{"formula": "ordered inverse spinel zinc orthotitanate", "xc": "r2SCAN+rVV10", "enthalpy of formation [eV atom⁻¹]": -2.40, "experiment": "formation enthalpy = -1649.8 kJ/mol (tetragonal, 298 K)"}
{"formula": "InSiTe3", "sg": "P-31m", "xc": "r2SCAN+rVV10", "enthalpy of formation [eV atom⁻¹]": -0.30}
{"formula": "strontium orthostannate", "sg": "Pbam", "xc": "r2SCAN", "net magnetic moment μ [μB per atom]": 0.00}
{"formula": "(0 0 1)-oriented caesium ruthenate surface", "sg": "Pnma", "xc": "r2SCAN+rVV10", "surface formation energy [J/m2]": 0.30}
{"formula": "PrPt3Cu2", "sg": "P6/mmm", "xc": "r2SCAN", "enthalpy of formation [eV atom⁻¹]": -0.70}
{"formula": "Ti3GaC", "sg": "Pm-3m", "xc": "r2SCAN", "incompressibility [GPa]": 164}
{"formula": "3R-niobium disulphide", "xc": "r2SCAN+rVV10", "largest atom-resolved magnetic moment [μ_B]": 0.43, "magnetization [T]": 0.00, "energy gain of the FM state over the most stable alternative spin configuration [meV per magnetic atom]": -8}
{"formula": "LiPdSn₂", "sg": "R3m", "xc": "r2SCAN", "net magnetic moment μ [μB per atom]": 0.00}
{"formula": "Nb3Te", "sg": "Pm-3n", "case": "(110) surface", "xc": "the study of adsorption in HSE06+D4 (starting from r2SCAN's structures)", "O adsorption energy (HSE06+D4) [eV]": -2.30}
{"formula": "Ba₇CaGa₃₂O₅₆", "sg": "C2", "xc": "r2SCAN", "density [g cm⁻³]": 4.82, "E_hull (compound itself excluded from the hull) [meV per atom]": 26, "energy of cohesion [eV atom⁻¹]": 5.06}
{"formula": "W3Mo4", "sg": "I4/mmm", "xc": "r2SCAN", "incompressibility [GPa]": 293}
{"formula": "Ti5Ir3", "sg": "P4/mmm", "case": "neutral Ir vacancy, Ir-rich", "xc": "r2SCAN", "E_form [eV]": 1.65}
{"formula": "MgHgCd₂Se₄", "sg": "I4̄2m", "xc": "HSEsol", "net magnetic moment μ [μB per atom]": 0.00}
{"formula": "La₂Ni₉Al", "sg": "Cmmm", "xc": "r2SCAN", "density [g cm⁻³]": 8.07, "E_hull (compound itself excluded from the hull) [meV per atom]": 4, "energy of cohesion [eV atom⁻¹]": 4.77, "total density of states (TDOS) at E_F [per eV per atom]": 0.70}
{"formula": "CN", "sg": "R3̄m", "xc": "r2SCAN+rVV10", "computed bandgap [eV]": 1.82}
{"formula": "Re₃Se₄Cl", "sg": "P1̄", "xc": "r2SCAN+rVV10", "elastic shear modulus [GPa]": 23, "elastic modulus [GPa]": 56}